1. Ag3Cu (P4/mmm), (110) facet, film thickness 8.0 Å: r2SCAN+SOC (remark: doubtful) N(E) within ~0.2 eV of EF 0.354 states/eV per atom
2. UV2O6 (P-31m): HSE06 (remark: doubtful) N(E) within ~0.2 eV of EF 0.395 states/eV per atom, spin polarisation near the Fermi level 100 %
3. WPtAu (P4/nmm), (110) facet, film thickness 9.8 Å: vdW-DF3-opt2 N(E) within ~0.2 eV of EF 0.626 states/eV per atom
4. Co3Ni2Si5 (P4/mmm): r2SCAN N(E) within ~0.2 eV of EF 0.574 states/eV per atom
5. CoPt2Ni (P4/mmm), (110) facet, film thickness 7.5 Å: MVS N(E) within ~0.2 eV of EF 1.329 states/eV per atom, spin polarisation near the Fermi level -80.32 %, largest local magnetic moment (spin contribution) 2.295 μ_B
6. Ga3NPSb (Imm2), (100) surface, 3.7 Å film: r2SCAN N(E) within ~0.2 eV of EF 0.171 states/eV per atom
7. MgYPt2 (Fm-3m): r2SCAN N(E) within ~0.2 eV of EF 0.459 states/eV per atom, mean carrier speed at the Fermi energy 8.004 10⁵ m/s
8. Ti4IrCu (P4/mmm), (110) facet, film thickness 4.2 Å: MGGAC N(E) within ~0.2 eV of EF 1.249 states/eV per atom